Simulation summary

transition-state theory on rev-vdW-DF2//r²SCAN+rVV10 run on a-SiO2 slab with 4.1 surface OH per nm², Mo(CO)6 adsorbed on a full inhibitor layer of butyltrihydroxysilane (bound by Si(nBu)(OH)3 + H* → SiC4H11O2* + H2O; 2.8 per nm²), surface cell area 1.45 nm², p = 10 Pa (remark: not checked against measurements; one patch of a glass that a learned potential made; the slab has a lower form; with estimated vibrations) finished: log₁₀ of the equilibrium fractional surface coverage of the undissociated molecule at 250 °C, reactions excluded = -7.8